First-principles data

Task: estimate the DFT-PBE result for ScNbZr2H6 [Amm2] (under 1.5 GPa).
Answer: density of electronic states g(E) within roughly 0.2 eV on either side of the Fermi level 0.563 states/eV per atom